Simulation summary

wurtzite GaN (P63mc), defect pair of F at an interstitial site and a Cd substitutional on Ga, charge -1, C1 but nearly Cs symmetry, local vibrational mode: the 2nd highest of 8, mostly of atoms other than the defect's F; r2SCAN; fraction of the mode's kinetic energy on one N atom 2.33 Å from the defect F atom 0.79; mode kinetic energy fraction on the defect F 0.06; fraction of the mode's kinetic energy on one N atom 2.27 Å from the defect F atom 0.03
bixbyite In2O3 (Ia-3), Al on In's site next to Si on In's site, charge +1, C1 symmetry, local vibrational mode: the 8th highest of 8 found about its light atoms, mostly of atoms other than the defect's Si and Al, in a phonon gap; r2SCAN (remark: the structure may be metastable in r2SCAN; the defect has a further local mode, which wasn't calculated; may lie within the host's longitudinal optical band); fraction of the mode's kinetic energy on one O atom 1.70 Å from the defect Si atom 0.03
cubic GaAs, defect pair of a Sn substitutional on Ga and a C substitutional on As, charge 0, C3v symmetry, local vibrational mode: the highest of 2, 2-fold degenerate; r2SCAN; mode kinetic energy fraction on the defect C 0.94
wurtzite AlN, defect pair of H at an interstitial site and a Ge substitutional on Al, charge 0, Cs symmetry, local vibrational mode: the 3rd highest of 3; r2SCAN; mode kinetic energy fraction on the defect H 0.95; vibration angle of the defect's H atom with respect to the c-axis 9 deg
diamond-cubic Ge (Fd-3m), Al on Ge's site next to C on Ge's site, at the measured lattice, charge -1, C3v symmetry, local vibrational mode: the 4th highest of 4; r2SCAN; fraction of the mode's kinetic energy on a Ge atom 2.09 Å from the defect's C atom (2nd largest fraction among 3 such atoms) 0.03; 3rd highest kinetic energy distribution (KED) fraction among the 3 germanium atoms 2.09 Å from the defect's carbon 0.03; angle of the mode eigenvector to a ⟨111⟩ axis at the defect's aluminum atom 0 deg
cubic Y2O3 (Ia-3), Ca on Y's site next to Si on Y's site, charge 0, C1 symmetry, local vibrational mode: the 3rd highest of 4, mainly a stretch of O-Si; r2SCAN; mode kinetic energy fraction on O at 1.69 Å from the defect Si atom (higher value of 2 such neighbors) 0.43; mode kinetic energy fraction on the defect Si 0.38; kinetic energy distribution (KED) fraction for the more weakly contributing of 2 O atoms located 1.69 Å from the defect Si 0.08; fraction of the mode's kinetic energy on one O atom 1.67 Å from the defect Si atom 0.02; angle of the mode eigenvector to a ⟨110⟩ axis at the defect's silicon atom 22 deg
α-quartz GeO2, Si substitutional on Ge, charge 0, C2 symmetry, local vibrational mode: the highest of 10; r2SCAN (remark: may lie within the host's longitudinal optical band); mode kinetic energy fraction on the defect Si 0.24; mode kinetic energy fraction on O at 1.62 Å from the defect Si atom (higher value of 2 such neighbors) 0.19; kinetic energy distribution (KED) fraction for the more weakly contributing of 2 O atoms located 1.62 Å from the defect Si 0.16; mode kinetic energy fraction on O at 1.63 Å from the defect Si atom (higher value of 2 such neighbors) 0.14; kinetic energy distribution (KED) fraction for the more weakly contributing of 2 O atoms located 1.63 Å from the defect Si 0.10; vibration angle of the defect's Si atom with respect to the c-axis 29 deg
ferroelectric orthorhombic HfO2, defect pair of a N substitutional on O and an Al substitutional on Hf, charge +3, at a 3-fold site of O, C1 symmetry, local vibrational mode: the 2nd highest of 2, an asymmetric O-N-O stretch; r2SCAN; mode kinetic energy fraction on the defect N 0.59; fraction of the mode's kinetic energy on one O atom 1.36 Å from the defect N atom 0.21; fraction of the mode's kinetic energy on one O atom 1.34 Å from the defect N atom 0.14
4H-SiC (P63mc), defect pair of O at an interstitial site and a Be substitutional on Si, 4H polytype, charge 0, Cs symmetry, local vibrational mode: the 2nd highest of 2; r2SCAN (remark: may lie within the host's longitudinal optical band); mode kinetic energy fraction on the defect Be 0.37; kinetic energy fraction of the mode localized on the larger contributor of the 2 C neighbors at 1.71 Å from the defect Be 0.21; fraction of the mode's kinetic energy on a C atom 1.71 Å from the defect's Be atom (smaller fraction of 2 such atoms) 0.16; vibration angle of the defect's Be atom with respect to the c-axis 58 deg
molybdenite (MoS2) (P63/mmc), defect pair of H at an interstitial site and a Ta substitutional on Mo, 2H polytype, at the measured lattice, charge 0, C2v symmetry, local vibrational mode: the 3rd highest of 4; r2SCAN; mode kinetic energy fraction on the defect H 0.96; vibration angle of the defect's H atom with respect to the c-axis 0 deg
A-type La2O3, H at an interstitial site, charge -1, D3d symmetry, local vibrational mode: the 2nd highest of 3; r2SCAN; E_kin(atom)/E_kin(mode) for O at 2.56 Å from the defect H (rank 6 of 6 such atoms, largest share first) 0.03; vibration angle of the defect's H atom with respect to the c-axis 0 deg
zinc-blende AlAs (F-43m), C on As's site next to a vacancy of As, charge 0, Cs symmetry, local vibrational mode: the 10th highest of 11 found about its light atoms, mostly of atoms other than the defect's C, in a phonon gap; r2SCAN (remark: the defect has a further local mode, which wasn't calculated); KE(Al)/KE(mode) for Al at 2.04 Å from defect C (maximum over 3 such atoms) 0.21; kinetic energy distribution (KED) fraction for the 2nd most contributing of 3 Al atoms located 2.04 Å from the defect C 0.20; mode kinetic energy fraction on the defect C 0.10; mode kinetic energy fraction on Al at 2.04 Å from the defect C atom (3rd highest value among 3 such neighbors) 0.09; normalised kinetic energy distribution (KED) weight of the As atom contributing more to the mode out of 2 nearby 0.07; squared amplitude of the normalized mass-weighted eigenvector on a nearby As atom (smaller value of 2 such atoms) 0.07
zinc blende GaP, defect pair of a Si substitutional on Ga and a Mg substitutional on Ga, charge 0, Cs symmetry, local vibrational mode: the 3rd highest of 4 found about its light atoms; r2SCAN; mode kinetic energy fraction on the defect Si 0.54; kinetic energy fraction of the mode localized on the larger contributor of the 2 P neighbors at 2.30 Å from the defect Si 0.19; fraction of the mode's kinetic energy on a P atom 2.30 Å from the defect's Si atom (smaller fraction of 2 such atoms) 0.18; angle of the mode eigenvector to a ⟨110⟩ axis at the defect's silicon atom 1 deg
2H-WS2 (P63/mmc), defect pair of the W vacancy and a C substitutional on S, 2H polytype, at the measured lattice, charge -2, C1 symmetry, local vibrational mode: the 4th highest of 4, mostly of atoms other than the defect's C, in a phonon gap; r2SCAN; fraction of the mode's kinetic energy on one S atom 1.80 Å from the defect C atom 0.40; fraction of the mode's kinetic energy on one S atom 1.79 Å from the defect C atom 0.22; kinetic energy fraction of the mode localized on a S atom near the defect 0.09; kinetic energy fraction of the mode localized on a W atom near the defect 0.09; fractional contribution to the mode kinetic energy from a W neighbour 2.13 Å away from the C of the defect 0.05; mode kinetic energy fraction on the defect C 0.04
sphalerite-type CdTe, defect pair of H at an interstitial site and the Te vacancy, charge +1, C2v symmetry, local vibrational mode: the highest of 3, an asymmetric Cd-H-Cd stretch; r2SCAN; mode kinetic energy fraction on the defect H 1; angle of the mode eigenvector to a ⟨110⟩ axis at the defect's hydrogen atom 0 deg
zircon-type HfSiO4, defect pair of Si on the Hf site and Si on the Hf site, charge +3, C1 symmetry, local vibrational mode: the 4th highest of 4 found about its light atoms, in a phonon gap; r2SCAN (remark: further local modes may be missing; may lie within the host's longitudinal optical band); fraction of the mode's kinetic energy on one O atom 1.68 Å from the defect Si atom 0.02; tilt of the oscillation direction away from the c-axis for one of the two Si atoms of the defect complex 43 deg
wurtzite ZnO (P63mc), defect pair of the Zn vacancy and an Al substitutional on Zn, charge -1, C1 symmetry, local vibrational mode: the 7th highest of 7 found about its light atoms, in a phonon gap; r2SCAN (remark: the defect has a further local mode, which wasn't calculated); mode kinetic energy fraction on the defect Al 0.30; mode kinetic energy fraction on O at 1.80 Å from the defect Al atom (higher value of 2 such neighbors) 0.15; fraction of the mode's kinetic energy on one O atom 1.79 Å from the defect Al atom 0.12; kinetic energy distribution (KED) fraction for the more weakly contributing of 2 O atoms located 1.80 Å from the defect Al 0.07; normalised kinetic energy distribution (KED) weight of the Zn atom contributing more to the mode out of 2 nearby 0.07; squared amplitude of the normalized mass-weighted eigenvector on a nearby Zn atom (smaller value of 2 such atoms) 0.06
zinc blende InP, defect pair of P on the In site and a Be substitutional on In, charge -1, Cs symmetry, local vibrational mode: the 11th highest of 13 found about its light atoms, in a phonon gap; r2SCAN (remark: further local modes may be missing; the cell may be too small); kinetic energy fraction of the mode localized on the larger contributor of the 2 P neighbors at 2.26 Å from the defect Be 0.30; fraction of the mode's kinetic energy on a P atom 2.26 Å from the defect's Be atom (smaller fraction of 2 such atoms) 0.15; kinetic energy fraction of the mode localized on the larger contributor of the 2 P neighbors at 2.24 Å from the defect Be 0.12; mode kinetic energy fraction on the defect Be 0.11; fraction of the mode's kinetic energy on a P atom 2.24 Å from the defect's Be atom (smaller fraction of 2 such atoms) 0.03
low quartz (SiO2), defect pair of a S substitutional on O and a Ga substitutional on Si, charge +2, C1 symmetry, local vibrational mode: the only one, mainly a stretch of O-S, in a phonon gap; r2SCAN (remark: may lie within the host's longitudinal optical band); fraction of the mode's kinetic energy on one O atom 1.60 Å from the defect S atom 0.66; mode kinetic energy fraction on the defect S 0.25; vibration angle of the defect's S atom with respect to the c-axis 11 deg
α-Al2O3, defect pair of a N substitutional on O and a Ga substitutional on Al, charge +3, C1 symmetry, local vibrational mode: the only one; r2SCAN (remark: may lie within the host's longitudinal optical band); mode kinetic energy fraction on the defect N 0.56; fraction of the mode's kinetic energy on one O atom 1.48 Å from the defect N atom 0.20; fraction of the mode's kinetic energy on one O atom 1.51 Å from the defect N atom 0.10; vibration angle of the defect's N atom with respect to the c-axis 16 deg
cubic BAs, defect pair of a C substitutional on As and As on the B site, charge -1, C3v symmetry, local vibrational mode: the 3rd highest of 4, in a phonon gap; r2SCAN (remark: the cell may be too small; may depend on the cell's size and k-points); mode kinetic energy fraction on the defect C 0.71; mode KE fraction on one B at 1.64 Å from defect C (max. of 3 values) 0.03; fraction of the mode's kinetic energy on a B atom 1.64 Å from the defect's C atom (2nd largest fraction among 3 such atoms) 0.03; 3rd highest kinetic energy distribution (KED) fraction among the 3 boron atoms 1.64 Å from the defect's carbon 0.03; angle of the mode eigenvector to a ⟨111⟩ axis at the defect's carbon atom 1 deg
periclase (MgO), defect pair of a Ga substitutional on Mg and a B substitutional on Mg, charge +2, Cs symmetry, local vibrational mode: the highest of 4; r2SCAN; mode kinetic energy fraction on the defect B 0.74; mode kinetic energy fraction on O at 1.41 Å from the defect B atom (higher value of 2 such neighbors) 0.11; kinetic energy distribution (KED) fraction for the more weakly contributing of 2 O atoms located 1.41 Å from the defect B 0.11; angle of the mode eigenvector to a ⟨110⟩ axis at the defect's boron atom 0 deg
BN (F-43m), defect pair of H at an interstitial site and a S substitutional on N, charge 0, C3v symmetry, local vibrational mode: the 2nd highest of 2, a bend or wag of H across its bond to B, 2-fold degenerate; r2SCAN; mode kinetic energy fraction on the defect H 0.94
ordered Hf0.5Zr0.5O2 (Pc), defect pair of a Ti substitutional on Hf and a C substitutional on O, polar orthorhombic phase, Hf and Zr in alternate (001) planes, charge +2, at a 3-fold site of O, C1 symmetry, local vibrational mode: the only one; r2SCAN; mode kinetic energy fraction on the defect C 0.72; fraction of the mode's kinetic energy on one O atom 1.46 Å from the defect C atom 0.13; fraction of the mode's kinetic energy on one O atom 1.47 Å from the defect C atom 0.10; fractional contribution to the mode kinetic energy from a Ti neighbour 1.97 Å away from the C of the defect 0.02